compound, symmetry, method, bulk elastic modulus [GPa]
MnFe3O5, Cmcm, r2SCAN+U, 183